DFT-r2SCAN run on AuGa2Ti in #63 finished: field gradient Vzz (Au) = -12.5 ×10²¹ V/m², field gradient's asymmetry (Au) = 0.29
r2SCAN+rVV10 run on CrF2O2 in #12 finished: electron mass within layers = 1.1 m_e, electron density of states mass = 4.9 m_e, effective density of conduction states at 300 K = 2.7e+20 per cm³, distance to the next conduction band of its spin = 1.71 eV, hole mass = 1.1 m_e, hole mass within layers = 0.72 m_e
DFT-r2SCAN run on CdF6HgNa in #7 finished: magnetic moment = 0.0 μB per atom
r2SCAN + spin-orbit coupling run on SiC in P63mc, electrons finished: highest power factor over relaxation time (300 K) = 9.4 ×10¹⁰ W/(m K² s), highest power factor over relaxation time (600 K) = 28 ×10¹⁰ W/(m K² s), highest power factor over relaxation time (900 K) = 49 ×10¹⁰ W/(m K² s)
DFT-r2SCAN run on Ge3IrLa in #107 finished: quadrupole coupling size (Ir) = 215 MHz, highest NQR line (Ir) = 108 MHz
DFT-r2SCAN run on AuCTi3 in #11, 197Au Mössbauer spectrum finished: quadrupole splitting (Au) = -2.13 mm/s, field gradient Vzz (Au) = -19.3 ×10²¹ V/m², field gradient's asymmetry (Au) = 0.52
r2SCAN with HSE06 band edges run on B6Ba2MgO12 in #148, O_{i} defect (remark: further charges may be stable) finished: transition level above valence band (+2/+1) = 0.05 eV, transition level above valence band (0/-2) = 2.80 eV, transition level below conduction band (0/-2) = 4.40 eV
r2SCAN with HSE06 band edges run on Rb2NaAl6F21 in C2, V on Al's site, site 4c at 0.19 0.22 0.31, in the growth that favours it most (remark: By its imaginary polar vibration the perfect crystal would distort at 0 K, and these numbers are for the undistorted form) finished: formation energy with Fermi level at valence band top (charge +2) = -5.07 eV, formation energy with Fermi level at valence band top (charge +1) = -3.62 eV, formation energy with Fermi level at valence band top (charge 0) = 0.22 eV, formation energy with Fermi level at valence band top (charge -1) = 7.13 eV
r2SCAN with HSE06 band edges run on CaNb2O4 in #57, F_{O} defect, 4d position, fractional coordinates 0.49, 0.64, 0.25, optimal growth conditions for forming this defect (remark: further charges may be stable) finished: formation energy with Fermi level at valence band top (charge +1) = 1.12 eV, formation energy with Fermi level at valence band top (charge 0) = 2.25 eV
r2SCAN+rVV10 with HSE06 band edges run on R-3m CaCN2(01-12) on I4/mmm Bi2O2Se(101) (remark: this method missed its lab check) finished: conduction offset (film less substrate) = 3.43 eV
r2SCAN+rVV10 with HSE06 band edges run on R-3m NaYS2(10-11) on I4/mmm Bi2O2Se(101) finished: conduction offset (film less substrate) = 1.27 eV
r2SCAN+rVV10 with HSE06 band edges run on rhombohedral GeSb2Te4(0001)/orthorhombic Ca2SnO4(010) stack (remark: this method missed its lab check) finished: conduction offset (film less substrate) = -1.77 eV